formula & symmetry & functional & unscreened Drude plasma energy [eV] & unscreened plasma energy (minimum over polarisation directions) [eV] & lowest plasmon energy ħω_pl [eV] & solar absorptance of an opaque sample [%] & luminous transmittance of a 10 nm thick film [%] & bandwidth of hyperbolic dispersion [eV] \\
\hline
Lu2FeB6 & Pbam & DFT-r2SCAN & 1.86 & 1.63 & 21.15 & 52 & 26 & 0.00 \\